At the DFT (r2SCAN) level, a Pd4Ca4Si3(001) slab (space group #15) (outermost layer a half-occupied layer of Si, subsurface CaPd) shows a vacuum work function of 3.21 eV. At the DFT (r2SCAN) level, an IrRu2V(01-1) slab (space group #1) (outermost layer VIr, subsurface RuIr) shows a vacuum work function of 4.99 eV. According to DFT (r2SCAN), the (001) surface of CoAl6 (space group Cmcm) (ending in half a plane of Al over Al) has a vacuum work function of 4.45 eV. At the DFT (r2SCAN) level, a Pu2C3-type Y2C3(211) slab (outermost layer Y, subsurface Y and C) shows a vacuum work function of 2.75 eV. At the DFT (r2SCAN) level, an Al2Pt2Sr(001) slab (space group #139) (outermost layer Sr, subsurface Pt) shows a vacuum work function of 2.12 eV. At the DFT (r2SCAN) level, a SnPd5P(100) slab (space group #123) (outermost layer Pd2Sn, subsurface Pd3P) shows a vacuum work function of 4.30 eV. According to DFT (r2SCAN), a SnZn5Nd2(001) slab (space group #63) (outermost layer NdZnSn, subsurface Zn) has a vacuum work function of 3.66 eV. According to DFT (r2SCAN), a Zn3Pt2NiY3(10-10) slab (space group #189) (outermost layer a half-occupied layer of Zn, subsurface Pt) has a vacuum work function of 3.81 eV.